Computed values

monolayer NbOCl<sub>2</sub> in the NbOI<sub>2</sub> structure, at -2% strain along the halogen-bridged axis with the other axis held, uniform polarization reversal at fixed lattice, at the transition state by r2SCAN+rVV10 (remark: not checked against measurements) -> min. Nb-O bond length (Nb CN 6) 1.82 Å, max d(Nb-O) for CN(Nb) = 6 2.05 Å, min. Nb-Cl bond length (Nb CN 6) 2.44 Å, max d(Nb-Cl) for CN(Nb) = 6 2.51 Å
wurtzite GaN with Mg on 25% of the cation sites and W on 8.33% of the cation sites, stress-free, one quasi-random Ga32Mg12W4N48 cell by r2SCAN+rVV10 -> Q<sub>Bader</sub>(Ga), mean 1.65 e, Q<sub>Bader</sub>(W), mean 2.47 e, Q<sub>Bader</sub>(Mg), mean 1.70 e, Q<sub>Bader</sub>(N), mean -1.73 e
amorphous multicomponent oxide with In, Ga and Zn cations in a mole ratio of 2:1:1, O atom (bonded to 2 In and 2 Zn at 1.96 to 2.18 Å), defect-free, quenched sample 4 by HSE06 on r2SCAN geometries (remark: such values missed their lab check; a learned potential made the glass) -> electric quadrupole coupling constant C_Q of the O-17 nucleus 1.82 MHz
α-Al<sub>2</sub>O<sub>3</sub> [R-3c], silicon–vacancy complex (SiAl–VO), charge +1, atom: Al with 5 O at 1.85 to 1.96 Å, 1.9 Å from the defect by HSE06 ΔSCF on r2SCAN geometries (remark: such values missed their lab check, which had only other elements) -> Al 2p BE shift vs. pristine crystal 0.25 eV
a-InGaZnO<sub>4</sub> (cooling rate 3 K/ps), Zn atom (bonded to 4 O; to 5 O without the defect; 3.26 Å from the defect) at interstitial H (charge -1; as H on metal; nearest metals Zn at 1.7 Å, Ga at 1.8 Å, Ga at 3.0 Å, Zn at 3.3 Å and Ga at 3.3 Å) by LAK on r2SCAN geometries (remark: such values missed their lab check; a learned potential made the glass; usually not the lowest form at this charge; includes a lasting rearrangement of the glass) -> ⁶⁷Zn quadrupole coupling C_Q (eQV_zz/h) 21.7 MHz
O-site Cl in amorphous In-Zn mixed oxide ([In]:[Zn] = 2:1), at an O site originally bonded to In at 2.10 Å, In at 2.18 Å, In at 2.26 Å, In at 2.26 Å, Fermi level at the conduction band minimum, against ½Cl2 and ½O2 by HISS (remark: a learned potential made the glass; not checked against measurements; one site in one model; the ion has left its site, so it's more like an interstitial near a neutral vacancy) -> ΔE<sub>f</sub> (charge -1) 2.81 eV
amorphous In-Ga-Zn oxide (In:Ga:Zn = 3:1:1), H atom (of a hydroxyl; nearest O at 0.975 and 2.18 Å; its O has In at 2.13 Å (which has 6 O), In at 2.18 Å (6 O), In at 2.25 Å (6 O)) at interstitial H (charge +1; as a hydroxyl; nearest metals In at 2.4 Å, In at 2.5 Å, In at 2.6 Å, Ga at 3.1 Å and In at 3.1 Å) by r2SCAN (remark: such values missed their lab check, which had only other elements; a learned potential made the glass) -> C_Q (e²qQ/h) of ²H 0.267 MHz, EFG asymmetry parameter η 0.01
CO<sub>2</sub>* → CO* + O* on Mo(111) by rev-vdW-DF2 -> TS O···C distance (bond cleavage) 1.57 Å, magnitude of the imaginary vibrational wavenumber at the saddle point, slab kept rigid 222 cm^-1, net Bader charge on the adsorbate in the activated complex -1.68 e, ZPE(TS) − ZPE(reactant state) -0.07 eV
reaction Al(CH3CH(CH2)CH3)2(hfac)* → Al(CH3CH(CH2)CH3)2* + hfac* on Al-terminated θ-CuAl2(001), hfac: hexafluoroacetylacetonate by harmonic transition-state theory on RPBE//rev-vdW-DF2 (remark: the surface itself rearranges; DFT didn't follow the whole path) -> log10(k<sub>rev</sub>/s⁻¹) at 300 °C, per site at unit coverages 6.1
one tantalum atom on an unsupported 1H-WS<sub>2</sub> monolayer with two neighbouring sulfur vacancies on the upper side by HSE06+rVV10 on r2SCAN+rVV10 geometries (remark: the same calculation in r2SCAN+rVV10 missed its lab check) -> E<sub>ads</sub> at the most favorable site, referenced to the isolated atom, positive for binding 6.78 eV, energy of the most strongly bound site measured from the adatom state on the pristine sheet -4.62 eV
Pt<sub>2</sub>ZrIn [Fm-3m], r2SCAN structure by r2SCAN + Boltzmann transport with a constant relaxation time (remark: this method missed its lab check on Hall coefficients for a constant mean free path; the lattice has imaginary phonons at 295 K in one or more functionals) -> ordinary R<sub>H</sub> (295 K, B → 0) 0.223 ×10⁻¹⁰ m³/C
loss of one H atom from adsorbed CH<sub>3</sub>CH<sub>2</sub>CH<sub>2</sub>CH<sub>2</sub> to the surface, forming CH<sub>3</sub>CH<sub>2</sub>CH<sub>2</sub>CH* and H*, on Al-terminated Al<sub>3</sub>Ti(110) by r2SCAN+rVV10//rev-vdW-DF2 (remark: the same calculation in rev-vdW-DF2 missed its lab check) -> activation energy from the adsorbed reactant 1.01 eV
Zr in place of Ti at the 180° domain wall on (100) in tetragonal BaTiO3, with a and b clamped to SrTiO3, charge 0, defect at (0.5, 0.5, 0.5) of the non-polar parent's cell, one defect per 65 Å² of wall by r2SCAN+rVV10 -> shortest Zr bond length at the most stable site at the domain wall 2.03 Å, Zr Bader charge at the energetically favoured wall site 2.61 e, min. Zr bond length (preferred domain) 2.03 Å, Bader charge of Zr in its preferred domain 2.61 e
BN [F-43m], arsenic replacing nitrogen (AsN) by r2SCAN -> d<sub>NN</sub>(As–B) at q = +1 1.80 Å, off-center distance of the As dopant, charge state +1 0.03 Å, d<sub>NN</sub>(As–B) at q = 0 1.81 Å, off-center distance of the As dopant, charge state 0 0.00 Å
Si-substituted Hf<sub>0.5</sub>Zr<sub>0.5</sub>O<sub>2</sub> (monoclinic, P21/c) with a Si cation fraction of 6.25%, clamped to the polar phase's (001) plane at -3% biaxial strain, in its own lowest orientation, one quasi-random Hf15Zr15Si2O64 cell by LDA (remark: not checked against measurements; the monoclinic phase is strongly distorted) -> orientationally averaged static dielectric constant, clamped cell 18.5, ε<sub>⊥</sub> at constant strain (long axis ∥ film normal, twofold axis in the film plane) 17.1, mean optical dielectric constant 5.07, smallest principal value of ε<sub>r</sub>^S (static) 16.4, median principal value of the static relative permittivity tensor, constant strain 17.5, largest principal static dielectric constant at fixed strain 21.7
CH3C(O)NC adsorbed on Ir(111) by optB88-vdW//rev-vdW-DF2 (remark: the same calculation in rev-vdW-DF2 missed its lab check) -> ΔE<sub>f</sub> [CH<sub>4</sub>(g)/NH<sub>3</sub>(g)/H<sub>2</sub>O(g)/H<sub>2</sub>(g) reference] 3.28 eV
polar orthorhombic HfO<sub>2</sub> [Pca2<sub>1</sub>], nickel at an interstitial site (Ni<sub>i</sub>) by r2SCAN with HSE06 band edges (remark: a lower state may be missing) -> ZPL of the conduction-band-to-defect transition (initial charge state +2) 3.47 eV, Franck–Condon shift for electron capture at charge +2 1.65 eV, mean phonon energy of the q → q − 1 electron-capture transition with q = +2 45 meV, Huang–Rhys factor (lower bound) for electron capture in the +2 charge state 36.5, classical barrier for nonradiative electron capture in the +2 charge state 0.50 eV, spectral width of the emission at T = 300 K (e⁻ capture, initial q = +2) 0.77 eV
gaseous ZrCp(OH)3, name: (cyclopentadienyl)trihydroxozirconium by binary-encounter-Bethe (BEB) theory on Hartree-Fock orbitals with an ωB97M-V threshold (remark: not checked against measurements; Hartree-Fock's electronic state may differ from DFT's) -> ionization rate constant K<sub>iz</sub> for Maxwellian electrons at T<sub>e</sub> = 2 eV 5.3e-16 m³/s, ionization rate constant K<sub>iz</sub> for Maxwellian electrons at T<sub>e</sub> = 3 eV 3.9e-15 m³/s, ionization rate constant K<sub>iz</sub> for Maxwellian electrons at T<sub>e</sub> = 5 eV 2.4e-14 m³/s, ionization rate constant K<sub>iz</sub> for Maxwellian electrons at T<sub>e</sub> = 10 eV 1.3e-13 m³/s
amorphous In-Ga-Zn oxide (In:Ga:Zn = 5:1:6), O atom (bonded to 3 In and 1 Zn; 3.64 Å from the defect) at interstitial H (charge +1; as a hydroxyl; nearest metals Zn at 2.4 Å, Zn at 2.6 Å, In at 2.7 Å, In at 2.9 Å and Zn at 3.0 Å) by HSE06 on r2SCAN geometries (remark: such values missed their lab check; a learned potential made the glass) -> electric quadrupole coupling constant C_Q of the O-17 nucleus -2.14 MHz
gaseous [InH2F]2 by PBE0-D3(BJ) -> μ 0.01 D, energy of the highest occupied molecular orbital -8.55 eV, computed E<sub>gap</sub> (HOMO-LUMO) 7.44 eV, zero point energy 77.7 kJ/mol, standard molar entropy S°_m(298 K) 360 J/(mol K), harmonic ν̃ of the most intense IR band 1901 cm^-1
wurtzite InN [P6<sub>3</sub>mc], sodium replacing indium (NaIn) by r2SCAN (remark: this charge state isn't settled) -> d<sub>NN</sub>(Na–N) at q = 0 2.31 Å, off-center distance of the Na dopant, charge state 0 0.02 Å, d<sub>NN</sub>(Na–N) at q = -1 2.29 Å, off-center distance of the Na dopant, charge state -1 0.02 Å
elementary step *BOC(CF<sub>3</sub>)(CHC(CF<sub>3</sub>)(O)) → *hfac + *B over Rh(111), hfac: hexafluoroacetylacetonate by RPBE//rev-vdW-DF2 (remark: not checked against measurements) -> reaction energy for separately adsorbed reactants and products 0.98 eV
wurtzite AlN, arsenic replacing aluminum (AsAl), neutral by HSE06 -> minimum principal value of the onsite force-constant tensor Φ<sub>ii</sub> of the arsenic atom 17.9 eV/Å², on-site IFC of As (intermediate axis) 17.9 eV/Å², on-site force constant of As along the stiffest direction 22.1 eV/Å²
PtAl<sub>2</sub> [Fm-3m], mode I cleavage on (100), fluorite-type structure, with a stepped cut in a cell of 4.17 × 8.34 Å by r2SCAN+rVV10 on r2SCAN geometries (remark: not checked against measurements) -> ideal work of separation to form two relaxed surfaces in the most favorable configuration found with r2SCAN 3.85 J/m^2